* 4H-SiC, C-Ti pair (Cᵢ–Ti_Si), lowest formation energy configuration for each q: hybrid DFT (HSE06) (remark: not checked against measurements) transition level above valence band (+2/0) 1.03 eV, pressure coefficient of the transition level's height above the valence band (+2/0) 2 meV/GPa, pressure coefficient of the transition level's depth below the conduction band (+2/0) 0 meV/GPa
* Ru_Mo–H_ad complex in free-standing monolayer 2H-MoS₂: r2SCAN+rVV10 + spin-orbit coupling (remark: such values missed their lab check) transition level above valence band (+1/0) 0.79 eV, transition level below conduction band (+1/0) 0.93 eV, transition level relative to the vacuum level (+1/0) -5.33 eV, transition level above valence band (0/-1) 1.64 eV, transition level below conduction band (0/-1) 0.09 eV, transition level relative to the vacuum level (0/-1) -4.48 eV
* α-quartz SiO2 in P3221, Al on Si's site next to C on Si's site, net spin 2 μB at charge +1 and 1 μB at charge 0: DFT (r2SCAN) (remark: this method missed its lab check) transition level above valence band (+1/0) 0.03 eV, transition level below conduction band (+1/0) 6.58 eV
* corundum (Al₂O₃), Zr-Y pair (Zr_Al–Y_Al), lowest formation energy configuration for each q: hybrid DFT (HSE06) (remark: its two charges lie on unlike sites or axes; not checked against measurements) transition level above valence band (0/-1) 6.94 eV, pressure coefficient of the transition level's height above the valence band (0/-1) 21 meV/GPa, pressure coefficient of the transition level's depth below the conduction band (0/-1) 30 meV/GPa
* h-BN in P6₃/mmc, N-on-B antisite defect (N_B), N↑ − N↓ equivalent to 0 μB at q = +2 and 1 μB at q = +1: hybrid DFT (HSE06) transition level above valence band (+2/+1) 0.23 eV, transition level below conduction band (+2/+1) 5.32 eV
* zircon-type HfSiO₄, Ti-F pair (Ti_Hf–F_O), lowest formation energy configuration for each q: DD-r2SCAN (remark: not checked against measurements) transition level above valence band (0/-1) 6.53 eV, pressure coefficient of the transition level's height above the valence band (0/-1) 42 meV/GPa, pressure coefficient of the transition level's depth below the conduction band (0/-1) -17 meV/GPa
* monoclinic ZrO2 in P21/c, Ta on Zr's site next to Y on Zr's site, in its lowest form at each charge: hybrid DFT (HSE06) (remark: not checked against measurements) transition level above valence band (+1/0) 0.37 eV, pressure coefficient of the transition level's height above the valence band (+1/0) -4 meV/GPa, pressure coefficient of the transition level's depth below the conduction band (+1/0) 0 meV/GPa
* ZrHfO₄ in Pc, Ta-C pair (Ta_Hf–C_O), chemically ordered alloy, most stable configuration at every charge state: DFT (r2SCAN) (remark: its two charges lie on unlike sites or axes; not checked against measurements) transition level above valence band (-1/-3) 4.40 eV, pressure coefficient of the transition level's height above the valence band (-1/-3) 23 meV/GPa, pressure coefficient of the transition level's depth below the conduction band (-1/-3) -10 meV/GPa